{"formula": "SiS2", "sg": "P2_1/c", "case": "neutral silicon monovacancy (V_Si), Si-rich", "xc": "r2SCAN+rVV10", "change of net moment [μB]": 0.0}
{"formula": "magnesium vanadium oxide (MgV2O5)", "sg": "Cmcm", "case": "neutral oxygen monovacancy (v_O), site 8f at 0 0.04 0.63, O-rich", "xc": "r2SCAN+U", "change of net moment [μB]": 0.0}